At the GFN1-xTB (tight binding) level, GeSi3 [P3m1, #156] (+3% isotropic strain within the (0001) plane) shows a volume per atom of 23.6 A^3/atom.
At the GGA-PBE level, AlGa3V5 [P6_3/mcm, #193] shows a volume per atom of 14.2 A^3/atom.
At the GGA-PBEsol level, Ag2CSr2Te [P-6m2, #187] shows a volume per atom of 23.9 A^3/atom.
At the GGA-PBE level, Al5N2PAs2 [R3m] (-2.4% uniaxial strain along [0001]) shows a volume per atom of 17.2 A^3/atom.